Simulation summary

Calculations on a neutral vacancy on the N sublattice (VN) in Ce₂N₂Se (P3̄m1) (in the nitrogen-rich limit) with r2SCAN meta-GGA yield an E_form of 1.53 eV.